Calculated properties

HSE06 run on GaAlO₃ in R-3c finished: net magnetic moment = 0.0 μB per atom
HSE06 run on KCaH₃ in Pnma finished: computed band gap = 4.5 eV
r²SCAN run on CsLa₂Te₃ in R3m finished: volume = 40 Å³ per atom
PET-OMat, quasi-harmonic to first order (on a structure that the potential relaxed and DFT didn't) run on YRuSi₃ in I4mm finished: mean linear thermal expansion at 300 K by a learned potential = 10.5 10⁻⁶/K, mean linear thermal expansion from 300 to 1000 K by a learned potential = 11.3 10⁻⁶/K, mean Grüneisen parameter at 300 K by a learned potential = 1.72, thermal expansion along a at 300 K by a learned potential = 11.5 10⁻⁶/K, thermal expansion along b at 300 K by a learned potential = 11.5 10⁻⁶/K, thermal expansion along c at 300 K by a learned potential = 8.5 10⁻⁶/K
r²SCAN run on LiZnGa in Pnma finished: formation energy = -0.2 eV per atom
PBEsol run on MgPt₂ZnSn₂ in P-4m2, wavelength: 633, thickness: 10 finished: least plasma energy over polarisations = 6.58 eV, reflectance at 633 nm = 81 %, plasmonic quality −ε1/ε2 at 633 nm = 2.43, lightness L* = 82, redness a* = 12, yellowness b* = 29
r²SCAN run on KNi₃InS₂ in R-3m finished: density = 4.49 g/cm³, energy above competing phases = 97 meV/atom, cohesive energy = 3.87 eV/atom, states at Fermi level = 0.13 per eV per atom
r²SCAN run on Sr₃O(O₂)₂ in I4/mmm finished: volume = 15 Å³ per atom
r²SCAN run on K₄Po₃ in R-3m finished: electronic permittivity by r2SCAN = 4.75
r²SCAN run on HgIn₂Se₄ in C2/m finished: mean electron effective mass = 0.10 electron masses
r2SCAN, of the electrons alone, at long wavelengths run on Lu₂AgCuTe₄ in Cm finished: birefringence = 0.141, refractive index = 3.151
r²SCAN run on SrPo6Te2 in P4/nmm finished: formation energy = -0.4 eV per atom